First-principles data

When the vacancy-aluminum pair (VC–AlSi) in 4H-SiC (ground-state structure at each charge state q) is calculated with HSE06 (remark: its two charges lie on unlike sites or axes; not checked against measurements), the thermodynamic transition level ε(+1/0) relative to the valence band maximum at a hydrostatic volumetric strain of -1.5% is 2.005 eV, the thermodynamic transition level ε(+1/0) relative to the valence band maximum at a hydrostatic volumetric strain of +1.5% is 2.028 eV, the ε(+1/0) − E$_{VBM}$ at -2% biaxial (001) strain is 1.673 eV, the ε(+1/0) − E$_{VBM}$ at +2% biaxial (001) strain is 2.154 eV, the CTL (+1/0) from the valence band edge at -1% strain, [100] uniaxial loading, most favourable orientation is 1.878 eV and the CTL (+1/0) from the valence band edge at +1% strain, [100] uniaxial loading, most favourable orientation is 2.019 eV.